Q: What does HSE12s give for Zn₂Pd₂Ca (space group #139) (remark: without LO-TO splitting)?
A: The highest phonon wavenumber at q = 0 (without LO–TO splitting) is 181 cm⁻¹.